Calculations on the reaction TiCl4* + SiI3* → TiCl3* + SiClI3* on Si-terminated C49-TiSi2(021) (axes a < c < b) with harmonic transition-state theory on optB88-vdW//rev-vdW-DF2 (remark: the same calculation in rev-vdW-DF2 missed its lab check on barriers; the surface itself rearranges; close to its periodic image, so may depend on the cell's size; DFT didn't follow the whole path) yield a log10 k_b (s⁻¹ per site, unit coverages) at 300 °C of 12.0. Calculations on the gas-phase insertion SiHCl3 + SiH2 → SiH2ClSiHCl2 with ωB97X-D3(BJ) yield an interatomic distance of the former Si–Cl bond in the product of 3.53 Å, a Mayer bond order (MBO) of the cleaved Si–Cl bond in the product of 0.03, a Si-Si distance (new bond in the product) of 2.32 Å, a Si-Si Mayer bond order (new bond in the product) of 0.91, a r_Si–Cl (new bond, product geometry) of 2.06 Å and a BO_Mayer(Si–Cl) of the new bond in the product of 1.13. With a collision-limit estimate on ωB97M-V//PBE0-D3(BJ), we obtain for the gas-phase reaction SeHPh → SeH + Ph (remark: not checked against measurements) a log10 of the upper-bound first-order rate constant (s⁻¹) in the high-pressure limit at 200 °C of -16.6, a log10 of the upper-bound first-order rate constant (s⁻¹) in the high-pressure limit at 300 °C of -10.7 and a log10 of the upper-bound first-order rate constant (s⁻¹) in the high-pressure limit at 400 °C of -6.5. With HSE06 (partly with r²SCAN force constants) + T-matrix and Boltzmann transport, we obtain for Fe on Si's site in diamond cubic Si (Fd-3m) (charge -1, 1 unpaired electron, no free-carrier scattering, 1e20 defects/cm³) (remark: the same calculation in r2SCAN missed its lab check on dopants that give free carriers; leaves out scattering by the defect's spin or reorientation; rough, as its electronic state depends on the k-points) a κ_L (300 K, defect mass perturbation only) of 131 W m-1 K-1 and a κ_lat at 300 K with the defect modeled as a pure force-constant perturbation of 51.2 W m-1 K-1. With ωB97M-V/C-PCM//B3LYP-D4, we obtain for HF-assisted hydrolysis of the Si–O bond in the SiO2 cluster model Si(OSiH3)(OH)2-OSiH3 in aqueous solution (3 further explicit waters, etchant at 1 mol/L, associative path) (remark: this method missed its lab check; the change with temperature is unreliable) a per-bond log10 TST rate (rate in s⁻¹) for 1 M etchant at T = 80 °C of -3.6. With ωB97X-D3(BJ), we obtain for the formation of CpNiH and Al(CH2CHCH2)(CH3)2 from CpNi(allyl) and AlH(CH3)2 by gas-phase ligand exchange a Ni-H distance (new bond, first product) of 1.54 Å, a first-product Mayer bond order for the newly created Ni–H bond of 0.97, a Ni Hirshfeld charge (first product) of 0.21 e, a new Al–C bond length in the second product of 2.00 Å, a Mayer bond order of the new Al-C bond in the second product of 1.48 and a partial atomic charge of aluminum in the second product (Hirshfeld method) of 0.49 e. Calculations on the reaction Si-N + NH3 → Si-NH2 + H-N of one molecule with one Si-N bond in Si2N2O glass (at one 1.87 Å bond picked for a low product, with the attacked Si bonded to 1 O and 3 N, and the leaving N to 3 Si at angles of 89° and 153° to the bond) with rev-vdW-DF2 on r²SCAN+rVV10 geometries (remark: not checked against measurements; a learned potential made the glass) yield a pre-reaction complex (PRC) formation energy from the free gas molecule and the empty glass host of -0.36 eV. With a mean-field microkinetic model on optB88-vdW//rev-vdW-DF2 (worse than guessing on published processes), we obtain for thermal ALD of RuAl on Al-terminated RuAl(100) from RuCp2, then AlH3(N(CH3)3) (doses: 10 Pa for 2 s then 100 Pa for 10 s, with 5 s purges) (remark: this model missed its lab check; the model has no sink for the precursor's carbon, so any that stays limits growth; no growth of RuAl; that may be false, as this functional puts deposition too far uphill; not yet steady) a net Al growth per cycle at 100 °C of 0.0062 atoms/nm² and a net Ru growth per cycle at 100 °C of 0.00 atoms/nm². Calculations on the reaction HCl(g) → HCl(surface, split or whole) on bixbyite-type In2O3(111) with 5.1 HCl per nm² adsorbed on the clean surface (1.78 nm² cell) with rev-vdW-DF2//r²SCAN+rVV10 (remark: not checked against measurements; a rebuilt layer, which a real surface needn't reach) yield a coverage-averaged reaction energy, 0 → this coverage of -1.55 eV and an average reaction energy from 3.4 per nm² to this coverage of -1.09 eV. Calculations on CuY2Ge6 (Amm2) (r2SCAN structure, axes b < a < c) with HSE06 + Boltzmann transport with a constant mean free path (remark: the same calculation in r2SCAN missed its lab check) yield an ordinary R_H (B ∥ a, B → 0, 295 K) of 4.90 ×10⁻¹⁰ m³/C, an ordinary Hall effect (OHE) coefficient in a weak b-axis magnetic field at 295 K (negative for electrons) of 11.4 ×10⁻¹⁰ m³/C, a R_H (ordinary, B → 0, B ∥ c, T = 295 K, negative if electron-like) of 9.52 ×10⁻¹⁰ m³/C and an ordinary R_H at 295 K (low-field limit, directional average, negative if electron-like) of 8.62 ×10⁻¹⁰ m³/C. With DD-RSH-CAM, we obtain for a substitutional cobalt impurity at the zinc site in zinc(II) oxide (ZnO) (remark: this method missed its lab check) a lowest charge state that is stable of 0.00 e. Calculations on the reaction O-H* + Ru(acac)2(CO)2 → O-Ru(acac)(CO)2* + Hacac (Ru(acac)2(CO)2 = bis(acetylacetonato)dicarbonylruthenium) at a full inhibitor layer of (dimethylamino)trimethylsilane (bound by SiMe3(NMe2) + H* → SiC3H9* + C2H7N; 2.8 per nm²), less one molecule per cell, on amorphous SiO2 with 4.1 OH per nm² (1.45 nm² cell, gas at 10 Pa) with transition-state theory on rev-vdW-DF2//r²SCAN+rVV10 (remark: not checked against measurements; from a constrained structure, not a true saddle; one patch of a glass that a learned potential made; the slab has a lower form; the top may be a constrained point on the way into the layer; with estimated vibrations) yield a decadic logarithm of the reverse reaction rate constant, k in s⁻¹, at 250 °C of 6.0 and a base-10 logarithm of the reactive sticking coefficient, 250 °C of -18.2. With DFT (PBEsol), we obtain for 2-atom Ag cluster on the Pt(111) surface (lowest form found, unreacted with the surface) (remark: the same calculation in r2SCAN+rVV10 missed its lab check) a per-atom dissociation energy of the supported cluster into isolated adatoms of 0.04 eV, an adatom detachment energy (one atom, final state an isolated adatom) of 0.08 eV, a formation energy per atom relative to the bulk metal of 0.16 eV and an energy released per atom on forming the adsorbed cluster from free gas-phase atoms (positive if exothermic) of 2.93 eV. Calculations on a substitutional antimony impurity at the aluminum site in zinc blende aluminium phosphide (F-43m) (with the pure elements as reservoirs) with r²SCAN with HSE06 band edges (remark: not checked against measurements) yield a formation energy with the Fermi level at midgap of 2.89 eV and a q minimizing the formation energy E_f(q) at E_F = E_g/2 above the VBM of 2 e. With RPBE//rev-vdW-DF2, we obtain for splitting of chemisorbed Al(C2H5) into a aluminum adatom and adsorbed C2H5 on CoAl(110) with a mixed aluminum/cobalt termination (remark: this method puts whole depositions too far uphill) a reaction energy with each species adsorbed separately of 1.09 eV. Calculations on an In atom (neighbours O at 2.10, 2.13, 2.25, 2.32 and 2.38 Å; nearest metal In at 3.32 Å; 4.0 Å from the defect) at an O vacancy (charge +2; the missing O was bonded to 4 In; nearest metals In at 2.1 Å, In at 2.2 Å, In at 2.3 Å, In at 2.3 Å and In at 3.4 Å) in a-InZnO (In:Zn = 5:1) with HSE06 ΔSCF on r²SCAN geometries (remark: not checked against measurements; a learned potential made the glass; includes a lasting rearrangement of the glass; without the cell's charged background, about 0.2 eV higher per unit of positive charge) yield an In 3d binding energy relative to the average for indium in the defect-free film of 0.61 eV.